First-principles data

We ran r²SCAN+rVV10//rev-vdW-DF2 on the elementary step Ti(N(CH$_{3}$)$_{2}$)Cl$_{2}$* → TiCl$_{2}$* + N(CH$_{3}$)$_{2}$* over N–Ti-terminated TiN(100) (remark: this method puts whole depositions too far uphill) and found that its reaction energy relative to isolated adsorbed species, without coadsorbate interactions is 0.91 eV.
When an Al atom (in C4H10AlO4; bonded to 2 O, and to 2 O of the surface) of the adsorbed product of the step O-AlMe(OiPr)* + O3 → O-Al(OiPr)(OOOMe)* (earlier: AlMe2(OiPr) monomer binds at O-H and loses Me as CH4) on α-cristobalite SiO2(101) with 4.9 single silanols per nm² (coverage 0.61 per nm²) is calculated with PBEsol ΔSCF on r²SCAN+rVV10 geometries (remark: not checked against measurements; the product may have lower forms), the Al 2p3/2 core-electron binding energy shift (ΔCEBE) from Al attached to O and 2 C in gaseous (CH3)2AlOCH(CH3)2 is 0.71 eV.
When interstitial boron ($\mathrm{B_{i}}$) diffusion in zinc-blende SiC (path: the lowest for long-range travel, charge +3) is calculated with DFT (PBEsol) (remark: not checked against measurements), the lowest principal value of the elastic dipole difference, saddle point minus orientation-averaged ground state (positive = expansive) is -3.6 eV, the second-largest eigenvalue of the migration dipole tensor P$_{sad}$ − ⟨P$_{gs}$⟩, ground state averaged over its orientations, positive sign for dilation is 3.5 eV and the ΔP$_{max}$, largest principal elastic dipole of the transition state after subtracting the orientation-averaged ground-state dipole (positive for dilatation of the crystal) is 17.8 eV.
When a Ga atom (neighbours O at 1.83, 1.83 and 1.88 Å; H at 1.55 Å; nearest metal Zn at 2.90 Å; 1.55 Å from the defect) at an O vacancy holding one H (charge -1; as H on metal; the missing O was bonded to 1 In, 1 Ga and 2 Zn; nearest metals Ga at 2.0 Å, In at 2.1 Å, Zn at 2.3 Å, Zn at 2.4 Å and In at 3.6 Å) in non-crystalline InGaZnO$_{4}$ is calculated with HSE06 ΔSCF on r²SCAN geometries (remark: not checked against measurements; a learned potential made the glass; it may ionize in a larger cell; metals trap two of the electrons, and in HSE06 such forms are almost never as stable as charge +1; without the cell's charged background, about 0.2 eV higher per unit of positive charge), the XPS chemical shift ΔE$_{b}$ of the Ga 2p level relative to its mean in the defect-free film is -0.17 eV.
When the reaction OH(surface) + 1/2 F2(g) → F(surface) + 1/2 O2(g) + 1/2 H2(g) on hydroxyl-covered β-Ga$_{2}$O$_{3}$(010) (5.8 bridging and 5.8 terminal OH/nm²) after OH-to-F ligand exchange at 5.8 sites/nm² (1.37 nm^2 surface supercell) is calculated with r²SCAN+rVV10 (remark: not checked against measurements), the coverage-averaged reaction energy, 0 → this coverage is -0.63 eV.
When tricarbonyl(trimethylenemethane)ruthenium adsorbed on a full inhibitor layer of acetic acid (bound by AcOH + NH2* → C2H3O2* + NH3; 4.3 per nm²) on amorphous Si3N4 with 4.3 NH2 and 4.3 NH per nm² (1.16 nm² cell) is calculated with transition-state theory on rev-vdW-DF2//r²SCAN+rVV10 (remark: not checked against measurements; one patch of a glass that a learned potential made; the slab has a lower form; with estimated vibrations), the log10 of the rate coefficient for molecular desorption in s⁻¹ at 150 °C is 12.2.
We ran transition-state theory on optB88-vdW//r²SCAN+rVV10 (no better than guessing on published processes) on the initial uptake of bis(ethylbenzene)molybdenum with no inhibitor on bare Mo(110) versus AlN(0001), with NH2 on three in four of the top Al atoms and NH3 on the rest (precursor at 10 Pa) (remark: r2SCAN+rVV10 missed its lab check on sticking probabilities; first steps on ideal surfaces, not a film's selectivity; this approach missed its lab check on selectivity; uptake on AlN is rough; uptake on Mo(110) may be too high) and found that its base-10 logarithm of the uptake rate on Mo(110) relative to AlN at 150 °C is 12.1, its base-10 logarithm of the uptake rate on Mo(110) relative to AlN at 250 °C is 11.1 and its base-10 logarithm of the uptake rate on Mo(110) relative to AlN at 350 °C is 10.4.
We ran r²SCAN + Boltzmann transport with a constant mean free path on Zr$_{5}$CSb$_{3}$ (P6$_{3}$/mcm, no. 193) (r2SCAN-optimized geometry) (remark: this method missed its lab check) and found that its ordinary Hall coefficient for B ∥ a and ω$_{cτ}$ ≪ 1 at 295 K (R$_{H}$ < 0 for electrons) is -4.48 ×10⁻¹⁰ m³/C, its low-field ordinary Hall coeff. (295 K, B ∥ c, n-type negative) is -12.2 ×10⁻¹⁰ m³/C and its low-field ordinary Hall constant at 295 K, averaged over field directions (positive if hole-like) is -7.07 ×10⁻¹⁰ m³/C.